Crystal	System	Functional	Result
[Zr(C5H7O2)2(OH)2] dissolved in water	distorted octahedral, singlet, ligand bound by 4 carbonyl O; ligand, in any protonation state: acetylacetonate	B3LYP-D4/C-PCM with no outer waters	O–H distance for the bond involving the most positive hydrogen atom 0.966 angstrom; zero-point vibrational energy (ZPVE) 646.4 kJ mol⁻¹; coordination number of zirconium 6
aqueous [Cd(C6H4O2)2(H2O)2]²⁻ ion	distorted trigonal bipyramidal, singlet, ligand bound by 3 phenolic O; ligand, in any protonation state: catecholate	B3LYP-D4/C-PCM with no outer waters	O–H distance for the bond involving the most positive hydrogen atom 0.969 angstrom; zero-point vibrational energy (ZPVE) 573.7 kJ mol⁻¹; coordination number of cadmium 5
aqueous [Mg(C4H3O6)(H2O)4]⁻	octahedral, singlet, ligand bound by 1 alcohol O and 1 alcohol OH, protonated at coordinated alcohol O; ligand, in any protonation state: L-tartrate	B3LYP-D4/C-PCM with no outer waters	O–H distance for the bond involving the most positive hydrogen atom 0.970 angstrom; zero-point vibrational energy (ZPVE) 466.2 kJ mol⁻¹; coordination number of magnesium 6
[VF2(OH)2(H2O)2]⁻(aq)	distorted-octahedral coordination, triplet spin state	B3LYP-D4/C-PCM with no outer waters	O–H distance for the bond involving the most positive hydrogen atom 0.971 angstrom; zero-point vibrational energy (ZPVE) 202.8 kJ mol⁻¹; coordination number of vanadium 6
aqueous [MoO3(C6H5O)(OH)]²⁻ ion	distorted trigonal bipyramidal, singlet, ligand bound by 1 phenolic O; ligand, in any protonation state: phenolate	B3LYP-D4/C-PCM with no outer waters	O–H distance for the bond involving the most positive hydrogen atom 0.972 angstrom; zero-point vibrational energy (ZPVE) 303.7 kJ mol⁻¹; coordination number of molybdenum 5
aqueous [Pd(C3H3O4)(H2O)3]⁺ ion	square planar, singlet, ligand bound by 1 carboxyl O, protonated at carboxyl O; ligand, in any protonation state: malonate	B3LYP-D4/C-PCM with no outer waters	O–H distance for the bond involving the most positive hydrogen atom 0.975 angstrom; zero-point vibrational energy (ZPVE) 376.0 kJ mol⁻¹; coordination number of palladium 4